* N diffusion along a Σ9 symmetric tilt grain boundary in bcc Ta with (114) boundary plane and [1-10] tilt axis: r2SCAN (remark: this method missed its lab check) interstitial N migration energy along [1-10] 2.01 eV, interstitial N migration energy along [22-1] 2.01 eV